First-principles data

Crystal; System; Theory; Remark; Site-projected s spin magnetisation (PAW sphere) [electrons]; p contribution to the atom's net spin in its projector augmented-wave (PAW) sphere [electrons]
amorphous InGaZnO4 generated with a cooling rate of 3 K/ps; "O atom (neighbours Ga at 1.82 Å (which has 3 O), Zn at 1.96 Å (4 O), In at 2.19 Å (5 O); 1.95 Å from the defect) at an O vacancy (charge +1; the missing O was bonded to 3 Ga; nearest metals Ga at 1.9 Å, Ga at 1.9 Å, Ga at 2.2 Å, Ga at 2.9 Å and Zn at 3.4 Å)"; HSE06 on r2SCAN geometries; "a learned potential made the glass; this form is never the stable one in HSE06"; 0.004; 0.066